Computed values

1. Zn3Ta2O8 (space group C2/c), gap: G0W0, wavelength: 589, thickness: 500: r2SCAN with independent particles and G0W0's gap spread of the absorption onset energy E_onset between polarisations 0.15 eV, abs. coeff. (589 nm) 0.00 per μm, theoretical maximum solar cell efficiency for a film 500 nm thick 0.0 %, ε∞ (IPA) 3.80, Abbe's number 41.9
2. SbTeS3 (space group P21/m): r2SCAN, intrinsic part, bands filled at 300 K σSH (r2SCAN, spin ∥ spin current) 145 ħ/e S/cm, r2SCAN SHC 2 ħ/e S/cm
3. ZnTiNb2O8 (space group P2): r2SCAN+rVV10 density 5.40 g/cm^3, energy relative to competing phases 20 meV per atom, cohesive energy 6.43 eV/atom
4. YFe5B2 (space group Immm): r2SCAN, from the optical spectrum plasma frequency ωp of the free electrons 4.10 eV
5. Sc2MgGa2 (space group P4/mbm): phonons alone in r2SCAN, at 300 K electron MFP at room temperature from r²SCAN 4.2 nm
6. Pt5Au4 (space group I4/mmm), (301)-oriented surface: DFT (r2SCAN) surface energy 1.30 J/m^2
7. magnesium pyrovanadate (space group C2/c): hybrid DFT (HSE06) high-frequency dielectric constant 3.14, lowest zone-centre optical mode frequency 78 cm^-1, highest optical phonon frequency for q → 0 including the nonanalytic term 1059 cm^-1
8. Ba2ZnSi2O7 (space group P-421m): r2SCAN+U E_form -3.08 eV/atom